At the DFT-r2SCAN level, Ag5Te2Se [C2/c] (+2.4% biaxial strain in the (001) plane) shows a volume of 27 Å3/atom.